Simulation summary

transition-state theory on r²SCAN+rVV10 (no better than guessing on published processes) run on bare Mo(110) vs. AlN(0001) with every outermost Al atom capped, NH2:NH3 = 3:1, initial uptake of MoCl5 after the inhibitor butanal (100 Pa; a full layer wherever it stays), P_prec = 10 Pa (remark: this method missed its lab check on sticking probabilities; first steps on ideal surfaces, not a film's selectivity; the limits are for a further step that takes 1 s or no time; this approach missed its lab check on selectivity; uptake on AlN is rough; uptake on Mo(110) is rough) finished: lower limit of the common logarithm of the Mo(110)-to-AlN uptake-rate ratio at 400 °C = 0.9, lower limit of the common logarithm of the Mo(110)-to-AlN uptake-rate ratio at 550 °C = -1.6, upper limit of log10(R_Mo(110)/R_AlN) for uptake at 400 °C = 2.1, upper limit of log10(R_Mo(110)/R_AlN) for uptake at 550 °C = 1.8